Simulation summary

crystal & symmetry & theory & density of states within about 0.2 eV of the Fermi level [states/eV per atom] \\
\hline
HfTaNbC$_{3}$ & P3m1, No. 156 & PW91 & 0.279 \\